Simulation summary

RuPtGa2 (No. 123)
functional: HSE06
remark: doubtful
average Fermi velocity: 9.352 10⁵ m/s

Zr3S3SeTe2 (No. 8), +3% (001) biaxial strain, out-of-plane dimension fixed
functional: rVV10
remark: without LO-TO splitting
highest phonon wavenumber at q = 0 (without LO–TO splitting): 302 cm^-1

stannite Cu2HgSiTe4, (110) plane strained biaxially by +3%
functional: PBEsol
volume: 28.3 A^3/atom

ordered Ti0.5Zr0.5Cu (No. 99)
functional: PBEsol
elastic tensor component C13: 114.0 GPa
elastic tensor component C33: 193.2 GPa
elastic tensor component C44: 79.98 GPa
isotropic Poisson ratio (VRH): 0.311
longitudinal wave speed cL in a polycrystal: 5.446 km/s
S-wave velocity of the polycrystalline material: 2.853 km/s

RbIn4I5 (No. 87), +2.25% (001) biaxial strain, out-of-plane dimension fixed
functional: HSE06
calculated Eg: 2.57 eV

chalcopyrite ZnSiP2 (No. 122), uniaxially strained by -2% along [110]
functional: HSE12s
calculated Eg: 2.04 eV
expt.: unstrained ZnSiP2 (chalcopyrite, I-42d): band gap = 2.07 eV

Rb2SnBrI3 (No. 71)
functional: PBEsol
volume: 45.5 A^3/atom

Cd2Hg2ZnS5 (R3m)
functional: PBEsol
volume: 23.8 A^3/atom